Compound & Symmetry & Method & Result \\
\hline
YRh4Zn3 & P4/mmm & r²SCAN & unscreened free-carrier plasma energy ħω_p 4.87 eV; minimum principal-axis bare plasma energy ħω_p,min 4.67 eV; lowest-energy plasmon 13.05 eV; solar absorptance of an opaque sample 42 %; luminous transmittance of a 10 nm thick film 25 %; spectral width of the indefinite-permittivity range 0.00 eV \\
YScMg$_{6}$ & No. 123 & r²SCAN & bulk modulus 43 GPa \\
KWO$_{2}$F$_{3}$ & No. 74 & r²SCAN & occupation n_2p per F atom 5.6; centre of gravity of the occupied F 2p states with respect to the top of the valence band -3.64 eV \\
BaLaPt$_{2}$Zn$_{2}$ & No. 164 & r²SCAN & bulk modulus 68 GPa \\
CsNd2Ag3Te5 & Cmcm & r2SCAN+rVV10 shifted to the HSE06 gap & long-wavelength refractive index 2.92; clamped-ion dielectric permittivity ε(∞) 8.54; optical constant n at 589 nm 3.71; static electronic birefringence 0.180; birefringence value (Δn) at λ = 589 nm 0.215; direct absorption edge (α = 1 μm⁻¹) 2.04 eV \\
Y8GeSb5 & I-4 & r2SCAN+rVV10 & magnetization 0.14 T; Fermi-level spin polarization 30 % \\
Hg$_{2}$Zn$_{2}$O$_{2}$(SeO$_{4}$)$_{2}$·H$_{2}$O & No. 57 & r²SCAN & mean Bader atomic volume of mercury 21.2 Å^3; mean Bader atomic volume of zinc 8.9 Å^3; mean Bader atomic volume of hydrogen 1.5 Å^3; mean Bader atomic volume of selenium 8.3 Å^3; mean Bader atomic volume of oxygen 14.3 Å^3 \\
Ge5F12 & P21/c & r2SCAN+rVV10 & B/G ratio 1.32; longitudinal speed of sound 3.16 km/s; shear-wave speed c$_{s}$ 1.94 km/s; Debye-averaged speed of sound 2.14 km/s; Debye temperature (Θ$_{D}$) 263 K; minimum phonon thermal conductivity 0.67 W/(m K) \\
NiPtCu & No. 107 & r²SCAN & magnetic moment on the nickel atom 0.78 Bohr magnetons; magnetic moment on the platinum atom 0.20 Bohr magnetons; magnetic moment on the copper atom 0.05 Bohr magnetons \\
Zr$_{3}$Au$_{2}$Zn$_{4}$ & No. 12 & r²SCAN & average Zr Bader charge 1.38 e; average Au Bader charge -1.49 e; average Zn Bader charge -0.29 e \\
AgTeO$_{4}$ & No. 2 & r²SCAN & effective mass of holes at an angle of 12° to [1$\bar{1}$1] 1.1 m_0; effective mass of holes at an angle of 15° to [111] 2.6 m_0; effective mass of holes at an angle of 18° to [10$\bar{1}$] 9.4 m_0 \\
YMg$_{5}$ & No. 191 & r²SCAN & spectral width of the indefinite-permittivity range 0.00 eV; mean imaginary dielectric constant ε₂ due to interband transitions at wavelengths of 800 to 2500 nm 38 \\
NaV$_{2}$Se$_{3}$S & No. 6 & r²SCAN & first-neighbor distance r(V–S) 2.33 Å; first-neighbor distance r(V–Se) 2.50 Å; first-neighbor distance r(Na–Se) 2.91 Å \\
NaV$_{3}$Cl$_{8}$ & No. 166 & r2SCAN+U+rVV10 & formation energy -1.65 eV/atom \\
CsRb$_{2}$OCl & No. 38 & r2SCAN+rVV10 & magnitude of the O quadrupole coupling constant 0.892 MHz; highest pure quadrupole resonance frequency of oxygen 0.265 MHz \\
CsKPo & No. 62 & r2SCAN+rVV10 & mean Bader atomic volume of cesium 45.2 Å^3; mean Bader atomic volume of potassium 24.6 Å^3; mean Bader atomic volume of polonium 72.1 Å^3 \\